Calculated properties

crystal	symmetry	method	remark	result
TlAsSe2	P21/c	BEEF-vdW	it relaxed far from the starting structure	cell length a 6.565 Å; lattice parameter b 25.274 Å; c-axis length 13.182 Å; unit cell parameter beta 109.74 deg
Pd3P2S8 (palladium thiophosphate)	P-3m1	r²SCAN	-	cohesive energy (E_c) 3.67 eV atom⁻¹